GdLuO3 in P3m1, 1 + 1 superlattice | r2SCAN+SOC | magnetic moment 1.40 μB/atom